GGA-PBEsol predicts that Ar diffusion along the coincidence interface of Rh(111) with Al-terminated α-Al2O3(0001) (matched at 3:1 surface cells, rotated by 30°, Al2O3 strained by -2.2% and -2.2%) (remark: the same calculation in r2SCAN missed its lab check; an idealized interface; the cell's two interfaces act on each other across the thin layer) has a migration barrier of the pair of substitutional Ar and a vacancy on Rh sites (along [-101]) of 2.51 eV and a migration barrier of the pair of substitutional Ar and a vacancy on Rh sites (along [1-21]) of 2.51 eV.